* trigonal Cd3S2Te (P3m1, no. 156), -3% (0001) biaxial strain: LDA (remark: without LO-TO splitting) highest Γ-point phonon frequency 309 cm^-1
* orthorhombic MnFePtCo (Pmmm, no. 47), -0.5% (100) biaxial strain: PBEsol average volume per atom 11.9 Å3/atom
* trigonal Cd5HgSe5Te (P3m1, no. 156): LAK (remark: doubtful: it includes the strain energy of another functional's geometry) ΔEf -0.63 eV atom⁻¹
* cubic Ba2AlTaO6 (Fm-3m, no. 225), input cell with Fm-3m symmetry: PBEsol a 7.938 Å, density 7.682 g/cc, average distance from each atom to its closest neighbor 2.138 Å, closest interatomic contact involving aluminum 1.966 Å